Calculated properties

formula & space group & case & functional & remark & result \\
\hline
gallium nitride & - & Al–F complex (Al$_{\mathrm{Ga}}$–F$_{\mathrm{N}}$), charge +1, spin 1/2, about Cs symmetry, nucleus: N with 4 Ga at 1.94 to 1.95 Å, 1.94 Å from the atom with the most spin, mean of 2 alike & DD-PBE0 on HSE06 geometries & this charge is never the stable one; the sign means little, as η is near 1 & ¹⁴N nuclear quadrupole coupling constant 0.20 MHz \\
aluminum nitride & - & Li–Ti complex (Li$_{\mathrm{Al}}$–Ti$_{\mathrm{Al}}$), charge 0, spin 1/2, about Cs symmetry, nucleus: N with 4 Al at 1.89 to 1.91 Å, 2.88 Å from the atom with the most spin, mean of 2 alike & r2SCAN on HSE06 geometries & - & ¹⁴N nuclear quadrupole coupling constant 0.21 MHz; integrated spin magnetization in the atom's Voronoi volume 0.046 electrons \\
h-BN & P63/mmc & B on N's site next to a vacancy of N, at the measured lattice, charge 0, spin 1/2, about Cs symmetry, nucleus: N with 3 B at 1.39 to 1.44 Å, 2.51 Å from the atom with the most spin & r2SCAN on HSE06 geometries & - & ¹⁴N nuclear quadrupole coupling constant -1.05 MHz; integrated spin magnetization in the atom's Voronoi volume 0.039 electrons \\